{"compound": "In0.5Ga0.5As(110) (clean surface)", "system": "surface As atom (bonded to Ga and 2 In, and to Si of the adsorbate; 0.5 Å below the adsorbate-free surface's top heavy atom) beside reacted Si2Cl6 (split into Cl5Si2 (on As) and Cl (on Ga)), adsorbate coverage of 0.69 per nm²", "method": "r2SCAN on r2SCAN+rVV10 geometries", "remark": "the alloy is an ordered stand-in; other products may be lower", "Bader charge of As (ground state) [e]": -0.89, "Bader charge of As (with the core hole, counting its charge) [e]": -0.97}
{"compound": "gallium monoarsenide", "system": "Mg atom occupying a Ga lattice site next to a vacancy on the Ga sublattice, in the q = -2 charge state", "method": "DFT (r2SCAN)", "Bader charge of As (one atom 1.5 Å from the defect's centre) [e]": -0.62, "Bader charge of As (mean over 2 atoms 2.9 Å from the defect's centre) [e]": -0.57, "Bader charge of As (mean over 2 atoms 3.3 Å from the defect's centre) [e]": -0.95, "Bader charge of Ga (mean over 2 atoms 3.4 Å from the defect's centre) [e]": 0.61, "Bader charge of Ga (mean over 2 atoms 3.5 Å from the defect's centre) [e]": 0.64, "Bader charge of As (one atom 3.7 Å from the defect's centre) [e]": -0.41}